Computed values

| compound | symmetry | case | functional | E_strained − E_unstrained [meV/atom] | applied uniaxial stress (σ > 0 for tension) [GPa] |
|---|---|---|---|---|---|
| Mg2CdSe2Te | Cmc2_1, No. 36 | -3% uniaxial strain along [100] | PET-OMat-S (machine-learned potential) | 3.698 | -1.309 |